Calculations on substitutional Ga on an Hf site near the amorphous HfO2/amorphous InGa3Zn2O8 interface (6-coordinated site (all O) in amorphous HfO2, 1.9 Å away from interface 1) with hybrid DFT (HSE06) (remark: one site in one model) yield a net magnetic moment (spin only) in charge state -1 of 0.00 μB, a Ga–O bond length, the shortest bond of the Ga atom, in charge state -1 of 1.902 Å and an IAO charge on the gallium atom (q = -1) of 1.02 e.
With DFT (r2SCAN), we obtain for P at an Nb site in a-NbN (averaged over sites) (remark: a learned potential made the glass) a P Bader charge of 0.99 e, a Bader region volume of the P atom of 12.0 Å^3, a local magnetic moment of P of 0 μB and a minimum interatomic distance to P of 1.72 Å.
With r2SCAN on HSE06 geometries, we obtain for Ca on Al's site in wurtzite AlN (space group P63mc) (charge 0, spin 1/2, about Cs symmetry, nucleus: N with 3 Al at 1.90 to 1.94 Å and 1 Ca at 2.22 Å, with the most spin) a ¹⁴N quadrupole coupling constant e²qQ/h of 4.46 MHz and a Voronoi spin population of the atom of 0.678 electrons.
Calculations on the aqueous oxidation of the Si-Sb bond of SiH2(OH)-SbH2 (a cluster model of antimony-doped silicon) by ClO⁻ (microsolvated by 3 additional H2O, etchant at 1 M, multistep oxidative route, not the lowest identified) with ωB97M-V/C-PCM//B3LYP-D4 (remark: this method missed its lab check; only the oxidant's O transfer was searched, and its Cl transfer may be much faster) yield a Gibbs free energy of activation ΔG‡ at 25 °C for the greatest climb from the reactants or any previously reached minimum of 33.0 kJ mol⁻¹.
With LAK on r2SCAN geometries, we obtain for 3C-SiC (F-43m) with Cd on 6.25% of the Si sites (3.0×10²¹ cm⁻³) (periodic array of neutral dopants, at the undoped r2SCAN lattice, no spin-orbit coupling) (remark: not checked against measurements; its carriers are neither clearly free nor bound; the valence band edge is ill-defined) an energy of the lowest majority-spin VBM-derived level relative to the undoped VBM of -0.593 eV, a majority-spin VB edge spectral weight in the lowest split component of 40 %, a shift of the second-lowest majority-spin VBM-derived level upon doping of 0.352 eV and a spectral weight of the second-lowest-energy component of the split valence band maximum in the majority-spin channel of 50 %.
With HSE06 on r2SCAN geometries, we obtain for Nb on Si's site at the C core of the Lomer edge dislocation in C1 Si1 (space group F-43m) (Burgers vector 1/2⟨110⟩, line along ⟨110⟩, glide plane (001), core structure: 5/7 ring, one defect per 12.3 Å of line) (remark: not checked against measurements; the crystal between the cell's cores is strongly sheared) a most stable charge state at the dislocation core with the Fermi level at mid-gap of 1 e, a ground-state charge of the defect in bulk material away from the dislocation, E_F at the middle of the band gap of 1 e and a core-site defect level (+1/0) above bulk E_v of 1.45 eV.
Calculations on intergranular diffusion of Mo along the Σ9 (114)[1-10] symmetric tilt boundary in bcc W with DFT (r2SCAN) (remark: this method missed its lab check) yield a segregation energy, E_seg, with respect to the most stable bulk site in W (negative for attraction) of -0.20 eV.
Calculations on a Cl atom (in Cl2Si; bonded to Si; accepting an H bond from O; one of 2 alike) of the adsorbed product of the step O-H* + O-SiCl3* → (O)2SiCl2* + HCl (earlier: SiCl4 binds at O-H and loses Cl as HCl) on α-cristobalite SiO2(101) with 4.9 single silanols per nm² (coverage 0.61 per nm²) with r2SCAN ΔSCF on r2SCAN+rVV10 geometries (remark: not checked against measurements; the product may have lower forms) yield an E_B(Cl 2p3/2) − E_B(Cl 2p3/2, Cl bonded to Si in SiCl4 gas) of -0.26 eV, a Cl 2p3/2 binding-energy shift excluding final-state relaxation, relative to Cl bound to Si in gaseous SiCl4 of 0.29 eV and a screening contribution to the Cl 2p3/2 binding energy shift with respect to Cl bound to Si in gaseous SiCl4 of -0.55 eV.
With DFT (r2SCAN), we obtain for a Ga atom (bonded to 5 O; 3.27 Å from the defect) at an O vacancy with one H 2.6 Å away (charge -1; as H on metal; the missing O was bonded to 3 In; the metals nearest to the vacant site are In at 1.9 Å, In at 2.2 Å, In at 2.3 Å, In at 2.9 Å and Zn at 3.2 Å) in amorphous InGaZnO_x (In/Ga/Zn molar ratio 10/1/1) (remark: not checked against measurements; a learned potential made the glass; it may ionize in a larger cell; metals trap two of the electrons, and in HSE06 such forms are almost never as stable as charge +1; without the cell's charged background, about 0.2 eV higher per unit of positive charge; with the core hole its sign may differ) an initial-state Ga 1s binding energy relative to the average for gallium in the defect-free film of -0.06 eV and a change in the atom's initial-state Ga 1s binding energy on introducing the defect of -0.06 eV.
Calculations on an O atom (bonded to 2 In and 1 Ga; to 3 In and 1 Ga without the defect; 2.87 Å from the defect) at an O vacancy with one H 3.9 Å away (charge -1; as H on metal; the missing O was bonded to 2 In and 1 Ga; the metals nearest to the vacant site are In at 1.6 Å, In at 2.0 Å, In at 2.9 Å, In at 3.5 Å and Ga at 3.5 Å) in underdense amorphous InGaZnO4 of density 5.24 g/cm³ with HSE06 on r2SCAN geometries (remark: such values missed their lab check; a learned potential made the glass; metals trap two of the electrons, and in HSE06 such forms are almost never as stable as charge +1) yield an oxygen-17 quadrupolar coupling C_Q of 4.69 MHz.
With optB88-vdW//rev-vdW-DF2, we obtain for the reaction Ru(C6H6)(chd)* + O* → Ru(cyclo[CH2CHCHCHCHCH])(C6H6)* + OH* on Ru(10-11) (chd: 1,3-cyclohexadiene) (remark: this method puts whole depositions too far uphill; an adsorbate's ring lies on the surface, and has nearly left its metal) a reaction energy relative to isolated adsorbed species, without coadsorbate interactions of -2.83 eV.
With r2SCAN+rVV10, we obtain for the reaction CH3* + H* → CH4(g) (recombinative desorption) at the two atoms of one dimer (C-CH3 and C-H) on diamond(001)-2×1 with H on all other surface sites (1.01 nm² surface cell) (remark: the saddle covers only part of the step) a TS distance between the C and H atoms that become bonded of 1.51 Å, a R(C-C) in the transition-state geometry, bond broken of 3.59 Å, a TS bond length of the C–H bond that is cleaved of 1.25 Å and a lower bound on the imaginary frequency of the transition state of 1230 cm^-1.
With r2SCAN with semicore states, we obtain for an In atom (bonded to 5 O at 2.10 to 2.17 Å) in amorphous In-Ga-Zn oxide (In:Ga:Zn = 1:1:2) (defect-free, quenched sample 8) (remark: such values missed their lab check, which had only other elements; a learned potential made the glass) a quadrupole coupling constant C_Q of ¹¹⁵In of 176 MHz.
With optB88-vdW on rev-vdW-DF2 geometries, we obtain for an ordered monolayer of the thiol C10H5F17S (R-SH → RS* + ½ H2, R = 1H,1H,2H,2H-perfluorodecyl) on adsorbate-free Al(111) surface (2.9 × 10¹⁴ molecules/cm², 1 per cell) (remark: not checked against measurements; noisy by about 0.05 eV) a work function of the surface without the monolayer of 4.20 eV.
With r2SCAN+rVV10, we obtain for the etch step *AlF + HF(g) → *AlF-F + H (on 1 O) (HF splitting its H-F bond; once the site has reacted with 1 HF) on clean amorphous Al2O3 surface (at a site with one Al that starts bonded to F at 1.66, O at 1.71, O at 1.79 and O at 1.83 Å, 1.11 nm² cell) (remark: one patch of a glass that a learned potential made; charges from the smooth valence density) a total Bader charge of the gas-derived atoms at the transition state of -0.11 e and a net Bader charge on the atoms originating from the gas, with the products adsorbed of -0.19 e.
Calculations on a Ga atom (bonded to 4 O; 3.76 Å from the defect) at interstitial H (charge -1; as a hydroxyl; nearest metals Zn at 2.5 Å, Ga at 2.6 Å, Ga at 2.6 Å, Zn at 2.7 Å and Zn at 2.9 Å) in amorphous Ga-Zn mixed oxide with a molar Ga-to-Zn ratio of 1:1 with HSE06 on r2SCAN geometries (remark: such values missed their lab check; a learned potential made the glass; metals trap two of the electrons) yield a ⁷¹Ga quadrupole coupling constant (C_Q) of -16.8 MHz.